HSE06@PBE gives a two-dimensional crystal of In₂TeSe (remark: doubtful) an ionization energy of 5.83 eV. LAK predicts that a two-dimensional crystal of Sn₂ZrPtS₄Se₄ (uniaxial ΔL/L0 = +3% along the in-plane direction orthogonal to a shortest lattice vector) has an ionization energy of 6.29 eV.